Simulation summary

[MACE-MPA-0 (machine-learned potential)] Y4AlIn3O12 (P-1): average volume per atom = 13 Å3/atom